Computed values

| Formula | Case | Method | Remark | Result |
|---|---|---|---|---|
| polar o-phase (Pca21) HfO2 (001) film with 6 layers of metal ions and vacuum on both sides | polar axis c, 1×2 cell, with 2 × (OH⁻ added on the positive face and H⁺ added on the negative face), doped with 1 La for Hf and 1 F for O per 52 Å² cell, dopants in the outermost cation layer at the polarization's positive face | PBEsol on r2SCAN+rVV10 geometries | not checked against measurements | solution energy (taking up hexagonal La2O3 and HF and giving off monoclinic HfO2 and H2O) -2.194 eV per La |
| a free-standing (101) film of 6 cation layers cut from tetragonal (P42/nmc) Hf0.5Zr0.5O2 | indexed on a 3.6 × 3.6 × 5.2 Å cell, Hf and Zr in alternate planes, bare, doped with 2 La for Hf and 1 O vacancy per 45 Å² cell, dopants in the second cation layer | r2SCAN on r2SCAN+rVV10 geometries | not checked against measurements; the doped film is only metastable | La doping energy ΔE with uptake of La2O3 (hexagonal) and release of HfO2 (monoclinic) -0.417 eV per La; change in E_vac(dopant side) − E_vac(far side) due to doping -1.30 eV |